SevenNet-l3i5 (machine-learned potential) gives Hf4Al2CN (P-3m1) an elastic constant C44 of 69.54 GPa, a Poisson's ratio (Hill average) of 0.308, a longitudinal speed of sound in a polycrystal of 4.728 km/s, a transverse speed of sound in a polycrystal of 2.492 km/s and an elastic Debye temperature of 326.0 K.